Simulation summary

At the ωB97X-D3(BJ) level, gaseous TaF5⁻ (doublet, anion of: tantalum pentafluoride) shows a ZPE of 0.253 eV, a smallest harmonic wavenumber of 12 cm⁻¹ and a highest normal-mode frequency (harmonic) of 625 cm⁻¹.